{"compound": "Ti₃TaAl₂C₂", "space_group": "P3m1", "system": "+0.75% (101̄0) biaxial strain", "method": "PET-OMAD-S (machine-learned potential)", "energy relative to the unstrained cell [meV/atom]": 1.606, "mean in-plane stress, positive in tension [GPa]": 2.403}
{"compound": "K₅HBr₄", "space_group": "R3̄m", "method": "PBEsol", "volume [Å³/atom]": 32.8}
{"compound": "C7H8O2Te", "space_group": "P-1", "system": "-1.5% uniaxial strain along [010]", "method": "r²SCAN+rVV10", "calculated band gap [eV]": 2.13}
{"compound": "ZrSnPtS6", "space_group": "P3m1", "method": "rev-vdW-DF2", "volume [Å³/atom]": 21.2}
{"compound": "PbZn₆S₇", "space_group": "R3m", "method": "HSE06", "remark": "doubtful: it includes the strain energy of another functional's geometry", "energy of formation [eV/atom]": -0.82}
{"compound": "CdZn4Se3Te2", "space_group": "Cm", "system": "-0.8% biaxial strain in the (001) plane", "method": "SevenNet-0 (machine-learned potential)", "volume [Å³/atom]": 26.9}
{"compound": "Mg6MnAs2", "space_group": "P-62m", "system": "+1.5% uniaxial strain along [0001]", "method": "PBEsol", "mean transverse strain [%]": -0.442}
{"compound": "C₈H₉NS", "space_group": "P1̄", "method": "r²SCAN+D3(BJ)", "energy of formation [eV/atom]": -0.10}
{"compound": "Cl", "space_group": "Cmce", "system": "uniaxial strain ε = +2.25% along [100]", "method": "PBEsol+D3(BJ)", "calculated band gap [eV]": 2.56}
{"compound": "ZnSc₂HfO₆", "space_group": "P6̄m2", "method": "r2SCAN", "energy of formation [eV/atom]": -3.18}
{"compound": "Zr₂VS₄Te₂", "space_group": "Cm", "method": "MS1", "remark": "doubtful: it includes the strain energy of another functional's geometry", "energy of formation [eV/atom]": -1.15}
{"compound": "FeS", "space_group": "P6₃/mmc", "system": "in the unit cell of VS", "expt.": "unstrained FeS (NiAs type, P63/mmc): ordered moment = 4 μB (for Fe)", "method": "PBEsol", "density of states within about 0.2 eV of the Fermi level [states/eV per atom]": 1.083, "mean Fermi velocity [10⁵ m/s]": 2.486, "spin polarisation near the Fermi level [%]": -42.34, "largest spin moment on one atom [μB]": 1.981}